Computed values

HfVSi2 (Cmmm) was studied in PET-OMat-S (machine-learned potential), where its formation energy per atom equals -0.30 eV/atom.
ordered BaZr0.5Ti0.5O3 (Fm-3m) was studied in SCAN, where its formation energy per atom equals -3.59 eV/atom.
AgCuAuSn (F-43m) was studied in DFT (LDA), where its formation energy per atom equals 0.03 eV/atom.
BiAlO3 (I4/mcm) was studied in DFT-PBEsol, where its formation energy per atom equals -2.19 eV/atom.
Within PBE+U, BaVF7 (P21/m) is found to have a formation energy per atom of -3.27 eV/atom.
Sc5AlN6 (P31m) was studied in SevenNet-l3i5 (machine-learned potential), where its formation energy per atom equals -1.70 eV/atom.
Within MACE-MPA-0 (machine-learned potential), LiAuSb (P4/nmm) is found to have a formation energy per atom of -0.22 eV/atom.
Within revPBE, ordered Sc0.25Ga0.5Al0.25N (P-42m) is found to have a formation energy per atom of -0.95 eV/atom.